Formula	System	Theory	Remark	Defect transition level (-1/-2) above EV of In0.5Ga0.5As [eV]
an As dangling bond (backed by one As, one Ga and one In) with added F near the interface of Al2O3 on As-terminated In0.5Ga0.5As(001)	0.9 Å into the In0.5Ga0.5As from interface 1, the upper As-terminated (001) face of In0.5Ga0.5As against Al2O3	hybrid DFT (HSE06)	one site in one model; a lower structure may be missing; the passivant doesn't stay bonded at the defect; the defect moves or rebonds away from this site; this method missed its lab check	0.35